Simulation summary

compound; space group; system; theory; remark; result
gallium monophosphide (GaP); -; point defect F_P, defect charge +2, F in a relaxed off-site position, scattering by free carriers excluded, 1e20 defects per cm³; r²SCAN + T-matrix and Boltzmann transport; "this method missed its lab check on dopants that give free carriers; the defect's scattering is probably a little low"; "lattice thermal conductivity at 200 K 39.8 W/(m K); lattice thermal conductivity at 400 K 23.1 W/(m K); lattice thermal conductivity at 600 K 17.0 W/(m K)"
monoclinic HfO2; P21/c; P on O's site, charge -1, at a 3-fold site of O, C1 symmetry, atom: the defect's P, with 4 Hf and 7 O as neighbours; PBEsol at r²SCAN's lattice; -; single-atom (Einstein) wavenumber (stiffest axis, with all other atoms held) 505 cm-1
vacuum-separated ZrO2 (011) slab containing 8 cation planes and constructed from the non-centrosymmetric orthorhombic structure (space group Pca2_1); -; c as the polar axis, H⁺ adsorbed on the negative surface and O exchanged for N on the positive surface, 1 of each per cell of area 38 Å²; r²SCAN+rVV10; not checked against measurements; spacing between cation layers 7 and 8 (counted from the polarization's positive face) 1.618 Å
I atom elimination from AlH2I upon gas-phase electron capture to leave the AlH2⁻ anion; -; -; PBE0-D3(BJ)//ωB97X-D3(BJ); not checked against measurements; thermochemical threshold energy at 0 K 2.56 eV
the aqueous equilibrium [SbF4(H2O)]⁻ + F⁻ ⇌ [SbF5]²⁻ + H2O; -; -; ωB97M-V/C-PCM//B3LYP-D4 with no outer waters; the same calculation in ωB97M-V/SMD missed its lab check; log10 of the binding constant at 25 °C 8.8
tungsten monocarbide (WC); P-6m2, No. 187; H at a vacancy trap on the W sublattice; r2SCAN; not checked against measurements; "log10 of the vacancies per host atom needed to trap half of the H (100 °C) -13.4; log10 of the vacancies per host atom needed to trap half of the H (400 °C) -7.9; log10 of the vacancies per host atom needed to trap half of the H (800 °C) -5.3"
reaction Rh(Me-amd)(CO)* → Rh(Me-amd)* + CO* on Rh(111); -; Me-amd: N,N'-dimethylacetamidinate; optB88-vdW//rev-vdW-DF2; "the same calculation in rev-vdW-DF2 missed its lab check; an earlier saddle may be higher; the top lies below the separated reactants or products"; activation barrier from the adsorbed reactant 0.47 eV
Al(C2H5)Cl/IrAl(110) with mixed Al/Ir termination; -; -; optB88-vdW//rev-vdW-DF2; the same calculation in rev-vdW-DF2 missed its lab check; formation energy (against Al(s), CH4(g), HCl(g) and H2(g)) -1.90 eV
Me-amd* + NH3* → HMe-amd* + NH2* on the Ru(10-15) surface; -; HMe-amd: N,N'-dimethylacetamidine, Me-amd: N,N'-dimethylacetamidinate; harmonic transition-state theory on r²SCAN+rVV10//rev-vdW-DF2; the same calculation in rev-vdW-DF2 missed its lab check on barriers; "log10 of the forward rate constant in s⁻¹ (200 °C, per site at unit coverages) 2.9; log10 of the forward rate constant in s⁻¹ (300 °C, per site at unit coverages) 4.4; log10 of the forward rate constant in s⁻¹ (400 °C, per site at unit coverages) 5.4; log10 of the backward rate constant in s⁻¹ (300 °C, per site at unit coverages) 5.4"
Pd adatom on a free-standing 1T-HfSe2 monolayer containing a single top-layer Se vacancy; -; -; rev-vdW-DF2 on r²SCAN+rVV10 geometries; not checked against measurements; "barrier to pass through the sheet from where it lands (from above) 1.70 eV; barrier to pass through the sheet from where it lands (from below) 0.52 eV"
low-cristobalite SiO2(101) with 4.9 single silanol groups per square nanometre; -; "reaction O-SiMe3* + ZrCp(NMe2)3 → O-Zr(C5H5)(NMe2)2* + SiMe3(NMe2) (inhibitor's displacement; following O-H* + SiMe3(NMe2) → O-SiMe3* + HNMe2; the grafted Si is bonded to one O of the surface), 1.63 nm² slab cell"; HSE06-D3(BJ)//r²SCAN+rVV10; "not checked against measurements; includes a rearrangement after desorption"; desorption energy of the gaseous product -1.03 eV
gas-phase reaction Al(CH2CHCH2)I2 → Al(CH2CHCH)I + HI; -; -; CCSD(T)//PBE0-D3(BJ); "the same calculation in ωB97M-V missed its lab check on main-group barriers; the saddle lies below the separated products"; activation enthalpy at 298 K (one step) 216.2 kJ/mol